Simulation summary

- NaSbS3 [R3c]: PBEsol theoretical band gap E_g 0.38 eV
- GeSi2C2Sn [P3m1]: rev-vdW-DF2 average volume per atom 15.2 Å³ per atom